Simulation summary

crystal & symmetry & case & theory & remark & result \\
\hline
ScAlGe & - & (100) film, about 8 Å thick (on the ordered crystal's own axes) & DFT (LDA) & - & density of states within about 0.2 eV of the Fermi level 0.536 states/eV per atom \\
CaZnAl & Imm2 & (100) surface, 6.8 Å film & DFT-r2SCAN & - & density of states within about 0.2 eV of the Fermi level 0.637 states/eV per atom \\
Nb2B3 & Cmcm & (001) surface, 6.2 Å film & DFT-PBEsol & - & density of states within about 0.2 eV of the Fermi level 0.378 states/eV per atom \\
Ag5Al4 & I4/mmm & - & vdW-DF3-opt1 & - & density of states within about 0.2 eV of the Fermi level 0.353 states/eV per atom \\
MoNi$_{2}$ & - & (001)-cut slab, ~11 Å thick & DFT (LDA) & - & density of states within about 0.2 eV of the Fermi level 1.042 states/eV per atom \\
tetragonal LaRhP(110) surface & No. 109 & 5.8 Å thin film & DFT-PBEsol & - & density of states within about 0.2 eV of the Fermi level 0.611 states/eV per atom \\
trigonal V$_{2}$Ru & No. 164 & - & DFT-HSE06 & - & density of states within about 0.2 eV of the Fermi level 0.529 states/eV per atom; mean Fermi velocity 5.412 10⁵ m/s \\
tetragonal CaScSb(100) surface & No. 139 & 6.7 Å thin film & DFT-PBEsol & - & density of states within about 0.2 eV of the Fermi level 1.106 states/eV per atom \\
monoclinic CuIn$_{2}$Sb$_{2}$(001) surface & No. 14 & 8.4 Å thin film & DFT-PBEsol & doubtful & density of states within about 0.2 eV of the Fermi level 0.281 states/eV per atom \\
hexagonal Cu$_{6}$InSn(11$\bar{2}$0) surface & No. 187 & 8.1 Å thin film & DFT-HSE06 & doubtful & density of states within about 0.2 eV of the Fermi level 0.241 states/eV per atom \\
tetragonal Rh$_{5}$Zn$_{4}$Si(110) surface & No. 123 & 4.2 Å thin film & r2SCAN+SOC & doubtful & density of states within about 0.2 eV of the Fermi level 0.926 states/eV per atom \\
hexagonal Be$_{2}$Hf(11$\bar{2}$0) surface & No. 191 & 7.5 Å thin film & DFT-r2SCAN & - & density of states within about 0.2 eV of the Fermi level 0.899 states/eV per atom \\
tetragonal Sc$_{4}$RhGa$_{3}$(110) surface & No. 123 & 9.3 Å thin film & HSEsol & - & density of states within about 0.2 eV of the Fermi level 0.547 states/eV per atom \\
hexagonal Ta$_{4}$GaGeC$_{2}$ & No. 187 & - & r2SCAN+SOC & - & density of states within about 0.2 eV of the Fermi level 0.354 states/eV per atom \\
MnIr2Al4 & - & (0001) film, about 13 Å thick (on the ordered crystal's own axes), with Sn for the outermost Al & r2SCAN+SOC & - & density of states within about 0.2 eV of the Fermi level 0.458 states/eV per atom; largest spin moment on one atom 3.498 μB; largest orbital moment on one atom, in size 0.020 μB \\
tetragonal Ta$_{2}$Rh$_{2}$In(101) surface & No. 139 & 9.3 Å thin film & DFT-r2SCAN & - & density of states within about 0.2 eV of the Fermi level 0.803 states/eV per atom \\
rhombohedral MnPt$_{2}$Sn$_{4}$ & No. 166 & - & DFT (LDA) & - & density of states within about 0.2 eV of the Fermi level 0.386 states/eV per atom; spin polarisation near the Fermi level -12.52 %; largest spin moment on one atom 3.705 μB \\
Hf4TiN5 & I4/m & (110) surface, 5.0 Å film & MS-B86bl & - & density of states within about 0.2 eV of the Fermi level 0.424 states/eV per atom \\
tetragonal Ag$_{8}$Sn(001) surface & No. 139 & 6.1 Å thin film & r2SCAN+SOC & doubtful & density of states within about 0.2 eV of the Fermi level 0.237 states/eV per atom \\
Ir2Co & C2/m & - & r2SCAN+rVV10 & - & density of states within about 0.2 eV of the Fermi level 0.960 states/eV per atom; spin polarisation near the Fermi level -1.51 %; largest spin moment on one atom 2.048 μB \\
monoclinic La$_{6}$NO$_{5}$(010) surface & No. 12 & 16.3 Å thin film & DFT-HSE06 & - & density of states within about 0.2 eV of the Fermi level 0.463 states/eV per atom \\
tetragonal Au$_{4}$Ag$_{3}$Al & No. 123 & - & rMS-RPBEl & - & density of states within about 0.2 eV of the Fermi level 0.271 states/eV per atom \\
tetragonal V$_{4}$Ru$_{4}$Ni$_{5}$(100) surface & No. 87 & 13.8 Å thin film & DFT-HSE06 & - & density of states within about 0.2 eV of the Fermi level 0.519 states/eV per atom \\
tetragonal Fe$_{4}$Rh$_{5}$Zn(110) surface & No. 123 & 4.2 Å thin film & DFT-HSE06 & - & density of states within about 0.2 eV of the Fermi level 0.330 states/eV per atom; spin polarisation near the Fermi level -23.27 %; largest spin moment on one atom 3.680 μB \\